DFT results

Bi_Ru substitutional defect in amorphous Ru80P20, mean across local environments, one per site by PBEsol on r²SCAN geometries (remark: not checked against measurements; a learned potential made the glass; some hops differ from the host atom's; sites were chosen for an easy hop of the host's atom) => E_bind to an adjacent Ru vacancy (> 0 for attraction) 0.98 eV